DFT results

- HfZrO4 (HZO) in Pc, complex of a gallium substitutional on hafnium and a nitrogen substitutional on oxygen, polar orthorhombic phase, Hf and Zr in alternate (001) planes, charge +3, spin 1/2, on the O site with 1 Hf and 2 Zr at a mean 2.11 Å, about C1 symmetry, nucleus: Hf with 7 O at 2.09 to 2.27 Å, 2.98 Å from the atom with the most spin: DD-PBE0 on HSE06 geometries (remark: the isotropic part lacks core polarization) isotropic ¹⁷⁷Hf hyperfine coupling a 20.7 MHz, axial ¹⁷⁷Hf hyperfine coupling b (A∥ = a + 2b) 1.89 MHz
- the reaction Al(CH3CH(CH2)CH3)2(hfac)* → Al(CH3CH(CH2)CH3)(hfac)* + CH3CH(CH2)CH3* on Al/Cu-terminated θ-CuAl2(101), hfac: hexafluoroacetylacetonate: harmonic transition-state theory on r2SCAN+rVV10//rev-vdW-DF2 (remark: the same calculation in rev-vdW-DF2 missed its lab check on barriers; the surface itself rearranges; the barrier may be far too high, as the top wasn't joined to the reactant; no saddle, as the path falls straight to the products; further bonds break past the saddle) log10 of the forward rate constant in s⁻¹ (200 °C) 9.9, log10 of the forward rate constant in s⁻¹ (300 °C) 10.5, log10 of the forward rate constant in s⁻¹ (400 °C) 10.8
- (101)-oriented α-cristobalite SiO2 with a single-silanol surface concentration of 4.9 × 10¹⁴ cm⁻², Sb atom (in C3H9ClSbSeSi; bonded to Cl and Se, and to O of the surface) of the adsorbed product of the step O-SbCl2* + Se(SiMe3)2 → O-SbCl(Se(SiMe3))* + SiMe3Cl (earlier: SbCl3 binds at O-H and loses Cl as HCl), coverage = 0.61/nm2: HSE06 ΔSCF on r2SCAN+rVV10 geometries (remark: its lab check passed, but had no case like this; its calibration, in a metal, may not carry over; the product may have lower forms; less sure, as electrons probably drifted into a level that the hole pulls down) core-level Sb 3d5/2 binding energy (from the vacuum level of the adsorbate-free surface, calibrated to one measured line) 536.11 eV
- hydroxylated monoclinic ZrO2(-111), with 4.5 bridging OH per nm², reaction O-Zr(C5H5)(NMe2)2* → O-ZrH(C5H5)(NMe2)* + MeN=CH2 (β-hydride elimination; following O-H* + ZrCp(NMe2)3 → O-Zr(C5H5)(NMe2)2* + HNMe2; the grafted Zr is bonded to two O of the surface), 1.33 nm² cell: rev-vdW-DF2//r2SCAN+rVV10 (remark: not checked against measurements) reaction energy (to the separated products) 1.60 eV, reaction energy (to the adsorbed products, before desorption) 0.86 eV, desorption energy of the gaseous product 0.74 eV
- added bromine atom in amorphous Ru50Ta50, in one cell, at the most stable site, with nearby atoms Ru 2.43, Ru 2.56, Ta 2.57, Ru 2.58, Ta 2.72, Ta 2.73 Å away: r²SCAN (remark: a learned potential made the glass) vibrational frequency of Br in the fixed host (lowest of three modes) 146 cm⁻¹, vibrational frequency of Br in the fixed host (middle of three modes) 169 cm⁻¹, vibrational frequency of Br in the fixed host (highest of three modes) 206 cm⁻¹
- diamond-cubic germanium in Fd-3m, complex of a substitutional boron atom and a substitutional nitrogen atom, M_tot = 0 μ_B at q = 0, M_tot = 1 μ_B at q = -1: HSE06 (remark: the pair isn't bound at some charges) mass-weighted displacement ΔQ between the charge states (0/-1) 1.25 amu^½ Å, largest displacement of an atom between the charge states (0/-1) 0.10 Å
- OsAl in Pm-3m, substrate-free layer, 1.05 nm thick, parallel to the (100) plane, 7 atomic planes thick, aluminum outermost on each side: PBEsol on rescaled r2SCAN geometries (remark: this method missed its lab check on elements' work functions) work function 3.13 eV
- Ru(0001) surface with a monolayer of hydrogen adsorbed at fcc hollow sites, surface Ru atom (bonded to 3 H and 9 Ru, and to Si of the adsorbate; 0.3 Å above the adsorbate-free surface's top heavy atom; one of 2 alike) beside reacted SiH2(NEt2)2 (turned into C8H23N2Si (with H from the slab, on Ru)), coverage = 0.63/nm2: r2SCAN on r2SCAN+rVV10 geometries (remark: other products may be lower) Bader charge of Ru (ground state) -0.03 e, Bader charge of Ru (with the core hole, counting its charge) -0.31 e